compound  symmetry  case  functional  result
SnP2Se3S3  R3, #146  -  r2SCAN+rVV10  bulk modulus 23 GPa
K2Mg3Te4  Cm, #8  -  DFT-r2SCAN  electronic permittivity 4.48
ReNiB  Pnma  -  DFT-r2SCAN  formation energy -0.25 eV/atom
ThW6S8  R-3, #148  -  DFT-HSE06  theoretical least direct gap 1.48 eV; theoretical band gap with spin-orbit coupling 1.32 eV
Y5ScN6  C2/m, #12  -  DFT-r2SCAN  lattice thermal conductivity in its best direction at 300 K by the Boltzmann equation in r2SCAN 7.89 W/(m K)
TaCu3Po4  P-42m, #111  -  DFT-r2SCAN  density 8.69 g/cm³; energy above competing phases 58 meV/atom; cohesive energy 3.55 eV/atom
LuYCo4  P-3m1  -  DFT-r2SCAN  formation energy -0.14 eV/atom
Zr2TiGeO8  I-4, #82  -  DD-r2SCANH with spin-orbit coupling  excess of the least direct gap over the band gap by DD-r2SCANH 0.30 eV
MgCN2  R-3m  -  r2SCAN+rVV10  density 2.48 g/cm³; cohesive energy 5.57 eV/atom
Mo3C2  C2/m, #12  (20-1) slab  DFT (LDA)  surface energy 2.79 J/m2
Ti3MoC3  Cmcm, #63  -  DFT-r2SCAN  coherence length without defects in r2SCAN 2001 nm; London penetration depth without defects in r2SCAN 77 nm; product of λ and the phonons' mean square energy in r2SCAN 679 meV²; logarithmic mean energy of the phonons that couple in r2SCAN 30.3 meV; depairing current density without defects 1 MA/cm²
CsKNaAlH2F4  I-4m2, #119  -  r2SCAN+rVV10  formation energy -2.42 eV/atom